Calculated properties

## orthorhombic Al6PAs3Sb2 (No. 25), uniaxial strain ∥ [010]: +2.4%
LDA results
volume: 24 Å³/atom